DFT results

Cd<sub>3</sub>MgTe<sub>12</sub>Zn<sub>8</sub> (#1) / HSEsol / calculated E<sub>gap</sub> with SO coupling: 1.76 eV / ρ: 5.62 g cm⁻³ / energy above the convex hull of competing phases: 7 meV atom⁻¹